Q: What does ωB97X-D3(BJ) give for the pre-reaction complex of the gas-phase protolysis Ta(OH)I4 + H2O → Ta(OH)2I3 + HI (singlet)?
A: The Ta-I distance (bond that the reaction breaks) is 2.69 Å, the Ta-I Mayer bond order (bond that the reaction breaks) is 1.09, the H-O distance (bond that the reaction breaks) is 0.97 Å, the H-O Mayer bond order (bond that the reaction breaks) is 0.93, the Ta-O distance (bond that the reaction forms) is 2.30 Å and the Ta-O Mayer bond order (bond that the reaction forms) is 0.41.